intergranular silicon diffusion along the Σ3(112)[1-10] symmetrical tilt boundary in fcc aluminum | RPBE (remark: the same calculation in r2SCAN missed its lab check) | migration barrier of the pair of substitutional Si and a vacancy on Al sites (along [1-10]): 0.50 eV | migration barrier of the pair of substitutional Si and a vacancy on Al sites (along [11-1]): 0.58 eV | migration barrier of the Si interstitial or interstitialcy (along [1-10]): 0.35 eV | migration barrier of the Si interstitial or interstitialcy (along [11-1]): 0.78 eV